Simulation summary

Crystal; Space group; System; Theory; Result
Ru₂Rh₄In₅Ga; I4mm; -; DFT-r2SCAN; "a-axis length 4.492 angstrom; unit-cell edge length c 18.97 angstrom; D_calc 10.91 g cm⁻³; average distance from each atom to its closest neighbor 2.716 angstrom; shortest Ga–neighbor distance in the first coordination shell 2.646 angstrom; maximum distance from Ga to its first-shell neighbors 3.212 angstrom"
Mg2ZnN2; I4/mmm; at 8 GPa; LC-ωPBE; calculated E_g (direct) 6.192 eV